{"formula": "orthorhombic NiSn2(010) surface", "sg": "Pnma, no. 62", "case": "4.0 Å slab", "xc": "GGA-PBEsol", "vacuum work function [eV]": 4.52}